Computed values

[DFT-r2SCAN] NaAg4F5 in I4/m: density-of-states mass of conduction electrons = 0.64 m0, effective density of states in the conduction band at 300 K = 1.3e+19 cm^-3, effective hole mass = 9.5 m0, valence band DOS mass = 22 m0, N_v at 300 K = 2.6e+21 cm^-3, energy separation ΔE to the next valence band = 0.00 eV
[DFT-r2SCAN] LaAsP in P21/c, monoclinic: density-of-states mass of conduction electrons = 0.83 m0, effective density of states in the conduction band at 300 K = 1.9e+19 cm^-3, energy difference between the first and second conduction bands = 0.00 eV, effective hole mass = 0.58 m0, valence band DOS mass = 0.90 m0, N_v at 300 K = 2.1e+19 cm^-3
[DFT-r2SCAN] SrCaPdO3 in Imm2: density-of-states mass of conduction electrons = 1.5 m0, effective density of states in the conduction band at 300 K = 4.6e+19 cm^-3, energy difference between the first and second conduction bands = 2.87 eV, effective hole mass = 1.7 m0, valence band DOS mass = 5.3 m0, N_v at 300 K = 3.1e+20 cm^-3
[r2SCAN+rVV10] Tl2PbBeCl6 in R3, rhombohedral: density-of-states mass of conduction electrons = 1.8 m0, effective density of states in the conduction band at 300 K = 6.2e+19 cm^-3, energy difference between the first and second conduction bands = 0.41 eV, effective hole mass = 4.5 m0, valence band DOS mass = 4.2 m0, N_v at 300 K = 2.2e+20 cm^-3
[DFT-r2SCAN] Tl2Zr(PO4)2 in P-3, trigonal: density-of-states mass of conduction electrons = 2.2 m0, effective density of states in the conduction band at 300 K = 8.1e+19 cm^-3, energy difference between the first and second conduction bands = 0.69 eV, effective hole mass = 4.9 m0, valence band DOS mass = 12 m0, N_v at 300 K = 1.1e+21 cm^-3
[r2SCAN+rVV10] Rb3K4O2I3 in Immm, orthorhombic: density-of-states mass of conduction electrons = 0.36 m0, effective density of states in the conduction band at 300 K = 5.3e+18 cm^-3, energy difference between the first and second conduction bands = 0.57 eV, effective hole mass = 1.5 m0, valence band DOS mass = 3.5 m0, N_v at 300 K = 1.6e+20 cm^-3
[r2SCAN+U] GdCrRuO6 in Cc, monoclinic: density-of-states mass of conduction electrons = 15 m0, effective density of states in the conduction band at 300 K = 1.5e+21 cm^-3, energy separation to the next conduction band of the same spin = 0.00 eV, effective hole mass = 5.0 m0, valence band DOS mass = 4.4 m0, N_v at 300 K = 2.3e+20 cm^-3
[DFT-r2SCAN] LaBO3 in Cmcm: density-of-states mass of conduction electrons = 7.5 m0, effective density of states in the conduction band at 300 K = 5.2e+20 cm^-3, energy difference between the first and second conduction bands = 0.00 eV, effective hole mass = 2.7 m0, valence band DOS mass = 3.3 m0, N_v at 300 K = 1.5e+20 cm^-3
[r2SCAN+rVV10] SrBr2 in P4/n: density-of-states mass of conduction electrons = 0.69 m0, effective density of states in the conduction band at 300 K = 1.4e+19 cm^-3, energy difference between the first and second conduction bands = 0.21 eV, effective hole mass = 1.7 m0, valence band DOS mass = 2.8 m0, N_v at 300 K = 1.2e+20 cm^-3
[DFT-r2SCAN] Zn2VIO7 in Pc: density-of-states mass of conduction electrons = 2.5 m0, effective density of states in the conduction band at 300 K = 9.8e+19 cm^-3, energy difference between the first and second conduction bands = 0.11 eV, effective hole mass = 3.5 m0, valence band DOS mass = 5.6 m0, N_v at 300 K = 3.3e+20 cm^-3
[r2SCAN+rVV10] NpPuBr5 in P21/m, monoclinic: density-of-states mass of conduction electrons = 6.0 m0, effective density of states in the conduction band at 300 K = 3.7e+20 cm^-3, energy separation to the next conduction band of the same spin = 0.00 eV, separation between the spin-up and spin-down conduction band minima = 0.77 eV, effective hole mass = 7.1 m0, valence band DOS mass = 4.0 m0
[r2SCAN+rVV10] ordered GeTe0.25Se0.75 in R3m, rhombohedral: density-of-states mass of conduction electrons = 0.37 m0, effective density of states in the conduction band at 300 K = 5.7e+18 cm^-3, energy difference between the first and second conduction bands = 0.00 eV, effective hole mass = 0.47 m0, valence band DOS mass = 1.3 m0, N_v at 300 K = 3.8e+19 cm^-3
[DFT-r2SCAN] BaY2MgO5 in Immm, orthorhombic: density-of-states mass of conduction electrons = 0.77 m0, effective density of states in the conduction band at 300 K = 1.7e+19 cm^-3, energy difference between the first and second conduction bands = 2.23 eV, effective hole mass = 2.2 m0, valence band DOS mass = 7.6 m0, N_v at 300 K = 5.2e+20 cm^-3
[DFT-r2SCAN] La2AgP2O in C2/m, monoclinic: density-of-states mass of conduction electrons = 0.90 m0, effective density of states in the conduction band at 300 K = 2.1e+19 cm^-3, energy difference between the first and second conduction bands = 0.77 eV, effective hole mass = 0.55 m0, valence band DOS mass = 1.1 m0, N_v at 300 K = 2.7e+19 cm^-3
[r2SCAN+rVV10] C4H14ClErO9 in C2/c: density-of-states mass of conduction electrons = 10 m0, effective density of states in the conduction band at 300 K = 8.2e+20 cm^-3, energy difference between the first and second conduction bands = 0.00 eV, effective hole mass = 2.8 m0, valence band DOS mass = 2.7 m0, N_v at 300 K = 1.1e+20 cm^-3
[r2SCAN+rVV10] CsSi3As3 in Pbam, orthorhombic: density-of-states mass of conduction electrons = 1.4 m0, effective density of states in the conduction band at 300 K = 4.2e+19 cm^-3, energy difference between the first and second conduction bands = 0.00 eV, effective hole mass = 2.9 m0, valence band DOS mass = 5.2 m0, N_v at 300 K = 2.9e+20 cm^-3